Zn2Ag2Sr (space group I4/mmm, no. 139); r2SCAN; unscreened Drude ħω_p 6.11 eV; minimum unscreened plasma energy over polarizations 4.86 eV; lowest bulk plasmon energy 8.46 eV; Q_LSP (−ε′/ε″) at 633 nm 1.4; percentage of solar radiation absorbed by an opaque slab 21 %; fraction of daylight transmitted by a 10-nm-thick film 33 %
ordered ScSb0.75As0.25 (space group Cmmm, no. 65); r2SCAN; unscreened Drude ħω_p 2.44 eV; minimum unscreened plasma energy over polarizations 2.31 eV; lowest bulk plasmon energy 15.95 eV; percentage of solar radiation absorbed by an opaque slab 56 %; fraction of daylight transmitted by a 10-nm-thick film 32 %; width of the hyperbolic region 0.00 eV
Cu8Al2Ge (space group C2/m); r2SCAN; unscreened Drude ħω_p 7.23 eV; minimum unscreened plasma energy over polarizations 6.92 eV; lowest bulk plasmon energy 17.18 eV; Q_LSP (−ε′/ε″) at 633 nm 0.91; percentage of solar radiation absorbed by an opaque slab 25 %; fraction of daylight transmitted by a 10-nm-thick film 31 %
Rh3V13 (space group Amm2, no. 38); r2SCAN; unscreened Drude ħω_p 4.10 eV; minimum unscreened plasma energy over polarizations 3.98 eV; lowest bulk plasmon energy 10.38 eV; Q_LSP (−ε′/ε″) at 633 nm 0.18; percentage of solar radiation absorbed by an opaque slab 33 %; fraction of daylight transmitted by a 10-nm-thick film 16 %
Chevrel phase Mo6LiSe8 (space group R-3, no. 148); r2SCAN; unscreened Drude ħω_p 1.42 eV; minimum unscreened plasma energy over polarizations 1.24 eV; lowest bulk plasmon energy 21.76 eV; percentage of solar radiation absorbed by an opaque slab 63 %; fraction of daylight transmitted by a 10-nm-thick film 33 %; width of the hyperbolic region 0.00 eV
Fe3Si (space group Immm, no. 71); r2SCAN; unscreened Drude ħω_p 5.48 eV; minimum unscreened plasma energy over polarizations 5.14 eV; lowest bulk plasmon energy 19.74 eV; Q_LSP (−ε′/ε″) at 633 nm 0.12; percentage of solar radiation absorbed by an opaque slab 39 %; fraction of daylight transmitted by a 10-nm-thick film 24 %
Pt3RhSb8 (space group R-3, no. 148); r2SCAN; unscreened Drude ħω_p 3.18 eV; minimum unscreened plasma energy over polarizations 3.11 eV; lowest bulk plasmon energy 17.23 eV; percentage of solar radiation absorbed by an opaque slab 47 %; fraction of daylight transmitted by a 10-nm-thick film 13 %; width of the hyperbolic region 0.00 eV
BaZn2Ge2 (space group I4/mmm); r2SCAN; unscreened Drude ħω_p 3.42 eV; minimum unscreened plasma energy over polarizations 2.69 eV; lowest bulk plasmon energy 12.73 eV; percentage of solar radiation absorbed by an opaque slab 47 %; fraction of daylight transmitted by a 10-nm-thick film 20 %; width of the hyperbolic region 0.00 eV
Pd4Ca3As4 (space group Pmmm, no. 47); r2SCAN; unscreened Drude ħω_p 3.20 eV; minimum unscreened plasma energy over polarizations 2.67 eV; lowest bulk plasmon energy 14.35 eV; percentage of solar radiation absorbed by an opaque slab 53 %; fraction of daylight transmitted by a 10-nm-thick film 41 %; width of the hyperbolic region 0.00 eV
Al2Co (space group P-62m, no. 189); r2SCAN; unscreened Drude ħω_p 4.00 eV; minimum unscreened plasma energy over polarizations 3.06 eV; lowest bulk plasmon energy 18.78 eV; percentage of solar radiation absorbed by an opaque slab 48 %; fraction of daylight transmitted by a 10-nm-thick film 29 %; width of the hyperbolic region 0.00 eV
PbZr2Y (space group Cmcm, no. 63); r2SCAN; unscreened Drude ħω_p 1.86 eV; minimum unscreened plasma energy over polarizations 0.89 eV; lowest bulk plasmon energy 14.38 eV; percentage of solar radiation absorbed by an opaque slab 46 %; fraction of daylight transmitted by a 10-nm-thick film 23 %; width of the hyperbolic region 0.00 eV
PdRhSc2 (space group Fm-3m, no. 225); r2SCAN; unscreened Drude ħω_p 5.84 eV; lowest bulk plasmon energy 10.72 eV; Q_LSP (−ε′/ε″) at 633 nm 0.49; percentage of solar radiation absorbed by an opaque slab 39 %; fraction of daylight transmitted by a 10-nm-thick film 49 %; average imaginary part of the interband relative permittivity (800–2500 nm) 25
Zn2RuLa2 (space group C2/m, no. 12); r2SCAN; unscreened Drude ħω_p 2.73 eV; minimum unscreened plasma energy over polarizations 2.32 eV; lowest bulk plasmon energy 12.31 eV; Q_LSP (−ε′/ε″) at 633 nm 0.11; percentage of solar radiation absorbed by an opaque slab 40 %; fraction of daylight transmitted by a 10-nm-thick film 22 %
AgHfSc2 (space group P4/mmm, no. 123); r2SCAN; unscreened Drude ħω_p 3.80 eV; minimum unscreened plasma energy over polarizations 2.95 eV; lowest bulk plasmon energy 12.69 eV; Q_LSP (−ε′/ε″) at 633 nm 0.40; percentage of solar radiation absorbed by an opaque slab 40 %; fraction of daylight transmitted by a 10-nm-thick film 33 %
Zn4Pt5Rh (space group P4/mmm, no. 123); r2SCAN; unscreened Drude ħω_p 6.14 eV; minimum unscreened plasma energy over polarizations 5.30 eV; Q_LSP (−ε′/ε″) at 633 nm 0.31; percentage of solar radiation absorbed by an opaque slab 32 %; fraction of daylight transmitted by a 10-nm-thick film 24 %; width of the hyperbolic region 0.00 eV
SnIn5La2 (space group Pbam, no. 55); r2SCAN; unscreened Drude ħω_p 4.91 eV; minimum unscreened plasma energy over polarizations 4.77 eV; lowest bulk plasmon energy 12.08 eV; Q_LSP (−ε′/ε″) at 633 nm 0.81; percentage of solar radiation absorbed by an opaque slab 27 %; fraction of daylight transmitted by a 10-nm-thick film 22 %